According to PET-OMAD-S (machine-learned potential), the (001) surface of Ta2NbSi6 (C222) (19.7 Å film) has a surface energy σ of 2.29 J m-2. At the DFT-r2SCAN level, the (110) surface of V3GeN (Cmcm) (11.5 Å film) shows a surface energy σ of 2.36 J m-2. According to DFT-r2SCAN, the point defect Pb$_{Cu}$ in rhombohedral CuGaTe$_2$ (R$\bar{3}$m) (substituted fraction x = 1/7) has a N(E) within ~0.4 eV of E$_F$ of 0.483 states/eV per atom. At the SCAN level, the point defect Mn$_{Zn}$ in orthorhombic MgZn$_2$O$_3$ (Imm2) (25% Mn doping) shows a net μ$_{spin}$ per cell of 5 μB and a largest local magnetic moment (spin contribution) of 4.416 μB. According to DFT-PBE, a (11$\bar{2}$0) slab of trigonal In$_2$CO (P3m1) (7.4 Å thin film) has a mean NN distance of 2.158 angstrom, an extent of the slab's atomic coordinates along the surface normal of 6.117 angstrom and a minimum atomic pair distance r$_{min}$ of 2.119 angstrom. At the PET-OMat-S (machine-learned potential) level, a (10$\bar{1}$0) slab of hexagonal InGaO$_3$ (11.5 Å thin film) shows a surface energy σ of 0.89 J m-2. At the DFT-PBEsol level, the point defect v$_{C}^{×}$ (site 1 of 2) in 4H-SiC (32 atoms/cell) shows a mean outward displacement of first-shell atoms from the defect site of 0.025 angstrom and a maximum atomic displacement in the host lattice of 0.049 angstrom. At the DFT-r2SCAN level, a film, in (001) orientation, of FeB (ca. 8 Å thick, outermost iron exchanged for nickel) (remark: doubtful) shows a work function Φ of 4.99 eV. At the PBE+D3(BJ) level, a sheet of ZrMoSe4 (Cm) (2 layers) shows a work function Φ of 5.63 eV. According to PET-MAD-S 1.6 (machine-learned potential), monoclinic Ga$_3$Al$_3$Sb$_3$Bi$_2$As (Cm) has a mean atomic volume of 28.9 Å³/atom. According to DFT-PBEsol, the point defect Hf$_{Nb}$ (3-fold site) in hexagonal Nb$_4$C$_3$Si (P6$_3$/mmc) (12.5% Hf doping) (remark: doubtful) has a N(E) within ~0.4 eV of E$_F$ of 0.358 states/eV per atom. At the DFT-HSE06 level, a (1 1 0) slab of cubic AlAs (14.1 Å thin film) shows a calculated smallest valence-to-conduction band gap at the same k-point of 2.045 eV. In the lab, bulk AlAs (zinc blende, F-43m) shows a smallest direct gap of 3.03 eV (300 K). At the r2SCAN+rVV10 level, a (0 0 1) slab of rutile SnO$_2$ (8.1 Å thin film) shows an E$_{vac}$ − E$_{VBM}$ of 6.75 eV. In experiments on SnO2 (P42/mnm), the ionisation energy is 8.6 eV. According to DFT (LDA), a (1 1 0) slab of beta-CoAl (10.0 Å thin film) has a work function Φ of 5.03 eV. According to DFT-r2SCAN, the point defect Li$_{Mg}$ in tetragonal MgMnN$_2$ (I$\bar{4}$2d) (25% Li doping) (remark: doubtful) has a N(E) within ~0.4 eV of E$_F$ of 0.544 states/eV per atom. At the revTPSS level, the point defect N$_{i}^{×}$ in cubic Ru (Fm$\bar{3}$m) (27-atom supercell, elemental reference states) (remark: doubtful: it includes the strain energy of another functional's geometry) shows a formation energy of 0.21 eV. At the DFT-PBEsol level, a neutral Zn vacancy in ZnSiO3 (R32) (40-atom cell) (remark: doubtful: the moment doesn't fit the electron count, so bands are partly filled on this k-mesh) shows a net μ$_{spin}$ per cell of 1.802 μB and a largest local magnetic moment (spin contribution) of 0.172 μB. According to LAK, a (11$\bar{2}$0) slab of trigonal SnGe$_2$S$_3$ (P3m1) (3.8 Å thin film) (remark: doubtful: it includes the strain energy of another functional's geometry) has a surface energy σ of -0.12 J m-2. According to MACE-MPA-0 (machine-learned potential), hexagonal Zr$_3$Zn (P6$_3$/mmc) has a mean atomic volume of 20.6 Å³/atom. According to DFT-PBEsol, a (1 1 0) slab of zinc-blende Si$_{0.5}$Ge$_{0.5}$ (F$\bar{4}$3m) (5.9 Å slab, dangling bonds saturated with H) has a slab thickness between the outermost non-H nuclei of 3.878 angstrom and a minimum pair distance r$_{min}$ (H atoms omitted) of 2.390 angstrom. At the WC level, a (0 0 1) slab of alpha-cristobalite SiO$_2$ (P4$_1$2$_1$2) (7.1 Å thin film) shows an E$_{vac}$ − E$_{VBM}$ of 7.87 eV. Experimentally, SiO2 (amorphous) has an ionisation energy of 9.4 eV. At the DFT-PBE level, a (3 1 1) slab of α-Sn (10.0 Å slab, dangling bonds saturated with H) shows a surface energy referenced to the bulk and molecular H$_2$ of 0.574 J m-2. At the DFT-r2SCAN level, a neutral La vacancy in LaRh3B2 (P6/mmm) (36-atom cell) shows a N(E) within ~0.4 eV of E$_F$ of 0.398 states/eV per atom. At the revTPSS level, In substituting for Sn (site 1 of 2) in LiSbSn2O6 (R3) (1 in 6) (remark: doubtful: it includes the strain energy of another functional's geometry) shows a substitutional energy of 0.57 eV. At the PBEsol+SOC level, the (0001) surface of rhombohedral Bi (R-3m) (3.9 Å film) shows an E$_{vac}$ − E$_{VBM}$ of 4.06 eV. At the DFT-PBE level, rhombohedral NaNbO$_3$ (R3c) shows an enthalpy of formation of -2.50 eV atom⁻¹. As measured, NaNbO3 (orthorhombic, Pbcm) has a formation enthalpy of -2.668 eV/atom (298 K). According to DFT-r2SCAN, the (11-20) surface of MnZnS2 (P3m1) (7.7 Å film) (remark: not the ground state) has an electron affinity (EA) of 3.83 eV. At the WC level, the point defect v$_{Mg}^{×}$ (4-fold site) in tetragonal Mg$_3$H$_2$Cl$_4$ (I4/mmm) (36 atoms/cell) shows a net μ$_{spin}$ per cell of 1.941 μB and a largest local magnetic moment (spin contribution) of 0.146 μB. According to DFT-PBEsol, orthorhombic ordered Mg$_{0.5}$Zn$_{0.5}$O (Pmn2$_1$) has a lattice parameter a of 3.269 angstrom, a cell parameter along the b axis of 5.607 angstrom, a c of 5.175 angstrom, a crystallographic density D$_x$ of 4.260 g/cm^3, a mean NN distance of 1.969 angstrom and a minimum atomic pair distance r$_{min}$ of 1.967 angstrom. According to DFT-PBEsol, a (0 1 0) slab of nisbite (NiSb$_2$) (12.5 Å thin film) has a calculated bandgap energy of 0.00 eV. According to DFT (LDA), the point defect v$_{P}^{×}$ (site 3 of 3) in monoclinic Ga$_5$P$_3$AsSb (Cm) (30-atom supercell, elemental reference states) (remark: doubtful: it includes the strain energy of another functional's geometry) has a formation energy of 3.24 eV. At the MACE-MPA-0 (machine-learned potential) level, the (100) surface of ZrO2 (P42/nmc) (7.2 Å film) shows a surface energy σ of 0.81 J m-2. As measured, ZrO2 (tetragonal, P42/nmc) has a mean surface energy of 0.9 J/m² (nanostructure, surface enthalpy, nanocrystalline samples, area from XRD crystallite size, oxide melt solution calorimetry).